Calculated properties

At the DFT-r2SCAN level, Sc24CrSe24S23 (P1) (remark: the magnetic order is undecided) shows a net magnetic moment μ of 0.05 μB per atom.
According to r²SCAN+rVV10, K2SnSe3 (Cmce) has a net magnetic moment μ of 0.00 μB per atom.
According to r²SCAN+U, Y7ScMo8F48 (R-3) (remark: the magnetic order is undecided) has a net magnetic moment μ of 0.00 μB per atom.
According to r²SCAN+rVV10, NiCrTe4 (C2/m) has a net magnetic moment μ of 0.00 μB per atom.